DFT results

Formula & Method & C-O separation at the saddle point for the dissociating bond [Å] & Magnitude of the imaginary frequency at the transition state in the rigid-slab approximation [cm⁻¹] & net charge on the adsorbate at the saddle point (Bader partitioning) [e] & ΔZPE‡ (forward) [eV] \\
\hline
CH2CH(CH2)O* → CH2CHCH2* + O* on Mo(110) & rev-vdW-DF2 & 1.73 & 426 & -1.49 & -0.04 \\